When a substitutional radium impurity at the rubidium site (Ra_Rb) (site 1 of 2) in hexagonal Rb2GeF6 (P63mc, no. 186) (1-in-8 replacement) is calculated with PBEsol, the substitution energy is -0.4 eV.